Computed values

Crystal & Space group & System & Functional & Remark & Result \\
\hline
ordered W$_{1.5}$Mo$_{0.5}$Cr & P4/mmm, #123 & (101) facet, film 11.6 angstroms in thickness & v2-sregTM & - & E$_{vac}$ − E$_F$ 4.26 eV \\
Hg$_3$CdSTe$_3$ & Amm2, #38 & indium-for-cadmium substitution ($\mathrm{In_{Cd}}$), substitution level 1/4 & HSE & - & theoretical energy separation between the highest filled and lowest empty states 0.000 eV \\
Cu$_2$B$_2$S$_2$TeSe & C2, #5 & - & r2SCAN+D3(BJ) & - & electron effective mass 0.41 m_0 \\
In$_3$Y$_3$Se$_5$S & Cm, #8 & - & PET-OMat-S (machine-learned potential) & - & heat of formation -1.33 eV atom⁻¹ \\
ZnMgCd$_4$S$_6$ & P1, #1 & - & HSE & - & energy of mixing ΔE$_{mix}$ (reference states: Cd$_2$MgS$_3$ and Cd$_2$ZnS$_3$, both in space group Cc) 1.233 meV atom⁻¹ \\
Cu$_4$La$_3$P$_4$O$_2$ & I4/mmm, #139 & (101) facet, film 11.8 angstroms in thickness & N12 & - & E$_{vac}$ − E$_F$ 3.93 eV \\
IrTiSi & Pnma, #62 & - & SevenNet-l3i5 (machine-learned potential) & - & heat of formation -1.02 eV atom⁻¹ \\
Hf4S7Se & Cm & sheet, 1 layer & rVV10 & - & E$_{vac}$ − E$_{CBM}$ 5.21 eV \\
CrRaS$_2$ & P4/nmm, #129 & (100) facet, film 9.2 angstroms in thickness & GGA-PBEsol & - & surface energy 0.67 J/m^2 \\
Al$_3$Pd$_2$Nb & P4/mmm, #123 & - & HSE & doubtful: it includes the strain energy of another functional's geometry & heat of formation -0.84 eV atom⁻¹ \\
ZnPS3 & - & sheet & GGA-PBEsol & - & E$_{vac}$ − E$_{CBM}$ 3.44 eV \\
ordered Si$_{0.5}$Ge$_{0.25}$Sn$_{0.25}$ & Ama2, #40 & (100) facet, 12.1 Å film with H-terminated surfaces & DFT-LDA & - & ionization energy 4.34 eV \\
SnPtS3Se & Cm & sheet, 2 layers & r2SCAN-L & - & theoretical smallest direct gap 1.583 eV \\
Rh3Cu7 & C2/m & (110) surface, 7.0 Å film & WC & doubtful: it includes the strain energy of another functional's geometry & surface energy 2.40 J/m^2 \\
ZrLa$_2$SrO$_6$ & R3, #146 & neutral antisite strontium on the lanthanum sublattice ($\mathrm{Sr_{La}}$) (site 1 of 2), 70-atom supercell & r²SCAN & - & total magnetic moment per cell 1 μB; maximum spin magnetic moment on a single atom 0.085 μB \\
Ga$_4$Mn & R$\bar{3}$m, #166 & iron-for-gallium substitution ($\mathrm{Fe_{Ga}}$), substitution level 1/24 & HSE & - & density of states N(E) averaged over approximately E$_F$ ± 0.4 eV 0.260 states/eV per atom; spin polarisation near the Fermi level -9.94 %; total magnetic moment per cell 3.072 μB; maximum spin magnetic moment on a single atom 3.049 μB \\
RhAgCs$_2$F$_6$ & Fm$\bar{3}$m, #225 & (110) facet, film 9.3 angstroms in thickness & HSE & - & surface energy 0.34 J/m^2 \\
LaBaTe$_2$ & R$\bar{3}$m, #166 & (10$\bar{1}$0) facet, film 8.0 angstroms in thickness & HSE & - & density of states N(E) averaged over approximately E$_F$ ± 0.2 eV 0.740 states/eV per atom \\
In$_4$CuAg & Fmmm, #69 & palladium-for-copper substitution ($\mathrm{Pd_{Cu}}$), substitution level 1/4 & GGA-PBEsol & - & density of states N(E) averaged over approximately E$_F$ ± 0.4 eV 0.368 states/eV per atom \\
Rh$_4$Ir & R$\bar{3}$m, #166 & (10$\bar{1}$1) facet, film 6.9 angstroms in thickness & HSE & - & E$_{vac}$ − E$_F$ 4.75 eV \\
HgCaBr$_2$ & R$\bar{3}$m, #166 & (11$\bar{2}$0) facet, film 10.4 angstroms in thickness & r²SCAN & - & ionization energy 5.36 eV \\
HfPo & P6$_3$/mmc, #194 & - & r²SCAN & - & density of states N(E) averaged over approximately E$_F$ ± 0.2 eV 0.323 states/eV per atom \\
MgHg2Te3 & Cc & Br substituting for Te (site 1 of 3), 1 in 18 & PET-OMat-S (machine-learned potential) & - & ΔE$_{sub}$ -0.78 eV \\
Ni$_5$V & - & (110) surface slab, approx. thickness: 9 Å, orientation: {311} (parent cubic basis), substitution: Co for outermost Ni & r²SCAN & doubtful & magnetic moment 0.34 μB per atom \\